First-principles data

tetragonal (P42/nmc) Hf0.5Zr0.5O2 with Mo on 12.5% of the cation sites and compensating vacancies on 6.25% of the cation sites, stress-free, one quasi-random Zr14Hf12Mo4O64 cell / r2SCAN+rVV10 (remark: the tetragonal cell is distorted, and is tetragonal only on average) / Mo effective coordination number: 4.8 / mean bond distance of Mo to its bonded neighbours: 1.849 Å / Hf effective coordination number: 6.6 / mean bond distance of Hf to its bonded neighbours: 2.130 Å / Zr effective coordination number: 6.3 / mean bond distance of Zr to its bonded neighbours: 2.134 Å